CuGa2RhS5 (Cmcm) by r2SCAN+rVV10 -> cell volume per atom 19.5 Å³ per atom
Ti4Cr2Ge5(210) (Ibam, orthorhombic) by DFT (r2SCAN) -> WF 4.38 eV
Cr3Mn2 (I4/mmm), (114) surface by r2SCAN+rVV10 -> WF 3.88 eV
Sc3AsSe6 (P-1, triclinic) by r2SCAN+rVV10 -> calculated energy band gap 1.01 eV
Ni2ZrS4 (P63/mmc, hexagonal) by r2SCAN+rVV10 -> cell volume per atom 17.4 Å³ per atom
NiSn2O5 (Pm, monoclinic) by r2SCAN+U+rVV10 (remark: the magnetic order is undecided) -> magnetic moment 0.05 Bohr magnetons per atom
Ti7B3 (C2/m) by DFT (r2SCAN) -> formation energy from the elements -0.51 eV/atom
AsF (P-1, triclinic) by r2SCAN+rVV10 -> calculated density 4.11 g/cm^3, energy relative to competing phases 19 meV atom⁻¹, E_coh per atom 3.49 eV/atom